First-principles data

With r²SCAN, we obtain for a (110)-oriented surface of Ca2NbN3 (space group C2/c) (terminated by Ca over N and Ca) a surface energy σ of 1.3 J m-2.

With r²SCAN, we obtain for the (001) surface of TbRu2Ge2 (space group I4/mmm) (ending in half a plane of Tb over Ge) a surface energy σ of 1.3 J m-2.

With r²SCAN, we obtain for a (11-20)-oriented surface of LuCo3B2 (space group P6/mmm) (terminated by a half-occupied layer of Co over LuCoB2) a surface energy σ of 2.8 J m-2.

With r²SCAN, we obtain for a (100)-oriented surface of MnFeCuGe2 (space group Pmma) (terminated by a half-occupied layer of FeGe2 over MnCu) a surface energy σ of 1.3 J m-2.

With r2SCAN+U, we obtain for a (100)-oriented surface of Ga2CrMoO6 (space group C2/c) (terminated by Ga over O) a surface energy σ of 1.2 J m-2.

Calculations on a (11-20)-oriented surface of Rb2PdC2 (space group P-3m1) (terminated by Rb2PdC2 over Rb2PdC2) with r²SCAN yield a surface energy σ of 0.4 J m-2.

Calculations on a (010)-oriented surface of Ca5As4P4 (space group C2/m) (terminated by Ca over CaAs2) with r²SCAN yield a surface energy σ of 0.6 J m-2.

Calculations on a (101)-oriented surface of AgBiF4 (space group P4/mmm) (terminated by F over F and AgBi) with r²SCAN yield a surface energy σ of 0.3 J m-2.

Calculations on the (101) surface of In2SnSe (space group I-42d) (ending in half a plane of In over Se, In and Sn) with r2SCAN+rVV10 yield a surface energy σ of 0.6 J m-2.

Calculations on a (001)-oriented surface of CaAgVO4 (space group Pnma) (terminated by a half-occupied layer of O over a half-occupied layer of O, Ag, V, 2 O, Ca, Ca, 2 O, V, Ag and 2 O) with r²SCAN yield a surface energy σ of 0.6 J m-2.

With r²SCAN, we obtain for a (110)-oriented surface of HfGe (space group Fm-3m) (terminated by a half-occupied layer of HfGe over HfGe) a surface energy σ of 1.6 J m-2.

With r²SCAN, we obtain for a (103)-oriented surface of Sr3Sc2O6 (space group I4/mmm) (terminated by Sr over 2 O) a surface energy σ of 1.1 J m-2.

With r²SCAN, we obtain for a (100)-oriented surface of K2NiF4-type Rb2MgF4 (terminated by Rb2MgF4 over Rb2MgF4) a surface energy σ of 0.5 J m-2.

With r²SCAN, we obtain for the (110) surface of CaB4O7 (space group Pmn21) (ending in BO over 2 O) a surface energy σ of 1.0 J m-2.

With r²SCAN, we obtain for a (101)-oriented surface of Sr2ZnO3 (space group Pnma) (terminated by Sr over 2 O and Sr) a surface energy σ of 1.1 J m-2.

With r²SCAN, we obtain for a (010)-oriented surface of cadmium pyrophosphate (space group P-1) (terminated by a half-occupied layer of O over O) a surface energy σ of 0.6 J m-2.

Calculations on the (111) surface of FeB (space group Cmcm) (ending in B over Fe) with r²SCAN yield a surface energy σ of 2.2 J m-2.

With r2SCAN+rVV10, we obtain for the (101) surface of HgGeSe (space group P21/m) (ending in Hg over Ge and Se) a surface energy σ of 0.4 J m-2.

With r2SCAN+rVV10, we obtain for a (10-10)-oriented surface of hexagonal GST (space group P-3m1) (terminated by Te (out of SbTe2) over SbTe (out of SbTe2) and Ge2Te) a surface energy σ of 0.4 J m-2.

Calculations on the (0001) surface of In2Bi (space group P63/mmc) (ending in half a plane of In over InBi) with r2SCAN+rVV10 yield a surface energy σ of 0.5 J m-2.

With r²SCAN, we obtain for a (100)-oriented surface of Li3Ga(BO3)2 (space group P-1) (terminated by O over Li2B, O and O) a surface energy σ of 0.6 J m-2.

With r²SCAN, we obtain for a (01-12)-oriented surface of Ca3MoO6 (space group R-3) (terminated by CaO2 over Ca) a surface energy σ of 1.1 J m-2.

Calculations on a (100)-oriented surface of potassium dimolybdate (space group P-1) (terminated by O over O and O) with r²SCAN yield a surface energy σ of 0.3 J m-2.

Calculations on a (20-1)-oriented surface of Zr2TiTe6 (space group C2/m) (terminated by 3 Te over Zr2Ti) with r2SCAN+rVV10 yield a surface energy σ of 0.2 J m-2.

Calculations on the (100) surface of DyRhIn5 (space group P4/mmm) (ending in half a plane of In over DyRhIn2) with r²SCAN yield a surface energy σ of 1.0 J m-2.

With r²SCAN, we obtain for a (100)-oriented surface of tin(IV) fluoride (space group I41/amd) (terminated by F over SnF2) a surface energy σ of 0.3 J m-2.

Calculations on a (10-14)-oriented surface of Ti2In2N (space group R-3m) (terminated by TiIn over N) with r²SCAN yield a surface energy σ of 1.0 J m-2.

Calculations on a (110)-oriented surface of PuIn3 (space group Pm-3m) (terminated by a half-occupied layer of PuIn over 2 In) with r²SCAN yield a surface energy σ of 1.1 J m-2.

Calculations on a (01-12)-oriented surface of K2SrNb6Cl18 (space group R-3) (terminated by K over 2 Cl) with r²SCAN yield a surface energy σ of 0.2 J m-2.

Calculations on a (100)-oriented surface of BaGaSbO5 (space group C2/c) (terminated by O over O and BaGaSbO) with r²SCAN yield a surface energy σ of 0.8 J m-2.

Calculations on the (112) surface of Ba3InSe4Cl (space group I4/mcm) (ending in half a plane of In2Cl2 over Se) with r2SCAN+rVV10 yield a surface energy σ of 0.5 J m-2.

With r²SCAN, we obtain for a (110)-oriented surface of Zr4ON (space group I41md) (terminated by a half-occupied layer of ON over 2 Zr) a surface energy σ of 2.1 J m-2.